Q: What does r2SCAN give for BiK2SbO4 (C2)?
A: The electron effective mass m* is 0.61 m_e.

Task: estimate the EV93 result for CaSiH6 (R-3).
Answer: electron effective mass m* 0.46 m_e

Task: estimate the PBEsol result for ilmenite zinc metastannate (-1% uniaxial strain along [0001]).
Answer: electron effective mass m* 0.19 m_e

Task: estimate the PBEsol result for AuTaF6 (R-3) (remark: doubtful: it relaxed to a cell whose proportions differ from the given one's by over 8%).
Answer: electron effective mass m* 0.80 m_e

Task: estimate the r2SCAN+D3(BJ) result for HSbS2 (C2/m).
Answer: electron effective mass m* 0.41 m_e

Q: What does r2SCAN give for MnPbC2O6 (R-3m)?
A: The electron effective mass m* is 0.72 m_e.

Q: What does PBEsol give for ordered Hg0.375Mg0.625S0.875Se0.125 (P3m1) (+2% biaxial strain in the (0001) plane)?
A: The electron effective mass m* is 0.12 m_e.

Task: estimate the MGGAC result for ordered Rb0.5K0.5PbAs (P3m1).
Answer: electron effective mass m* 0.17 m_e